First-principles data

Calculations on ScMo2B4 (Immm) with r2SCAN+rVV10+SOC yield an atomic volume of 9.9 Å^3/atom.
Calculations on NaTlTeSe4 (#8) with HSE06 yield a theoretical VBM–CBM gap of 1.14 eV.
With MACE-MPA-0 (machine-learned potential), we obtain for cobalt(II) sulfide (#216) (remark: without LO-TO splitting) a highest optical phonon frequency at Γ of 335 cm⁻¹.
Calculations on CdSb2 (#164) with PBEsol yield a theoretical VBM–CBM gap of 0.00 eV.
With PET-MAD-S 1.6 (machine-learned potential), we obtain for BaPt4Cd (#216) (+2% biaxial strain in (001), no Poisson relaxation) an energy relative to the unstrained structure of 13.45 meV per atom and an average of the two in-plane principal stresses (tension taken as positive) of 5.197 GPa.
With rVV10, we obtain for PtSSe (#12) (+1.2% (100) biaxial strain) (remark: without LO-TO splitting) a highest optical phonon frequency at Γ of 303 cm⁻¹.
Calculations on Zn6SeSTe4 (#23) (-2.4% biaxial strain in (010), no Poisson relaxation) with RS-DDH yield a theoretical VBM–CBM gap of 1.10 eV.
Calculations on TiCoPtGa (#119) (under 4 GPa) with HSE06 (remark: without LO-TO splitting) yield a highest optical phonon frequency at Γ of 298 cm⁻¹.
Calculations on BaCa2SeO6 (#148) with HSE06 yield an atomic volume of 14.1 Å^3/atom.
With MACE-MPA-0 (machine-learned potential), we obtain for Sr3Ti2ZrO9 (P-3m1) a formation energy of -3.31 eV atom⁻¹.
Calculations on TiIrRhAl6 (#99) with HSE06 yield a theoretical VBM–CBM gap of 0.00 eV.
With rigid-ion Morse (force field), we obtain for CaZn3O4 (Amm2) a lowest optical-branch frequency at the BZ center (negative for an imaginary mode) of 40.83 cm⁻¹.
Calculations on Zr4AlC2P (P-6m2) with LDA yield a formation energy of -0.96 eV atom⁻¹.
With r2SCAN+rVV10, we obtain for Sc2Ni2Ge (#71) (+2% (010) biaxial strain) an atomic volume of 15.9 Å^3/atom.
With HSE06, we obtain for K3O4F (#139) (remark: without LO-TO splitting) a highest optical phonon frequency at Γ of 1281 cm⁻¹.
Calculations on NaNbOCl4 (#5) with r2SCAN+D3(BJ) yield an atomic volume of 22.8 Å^3/atom.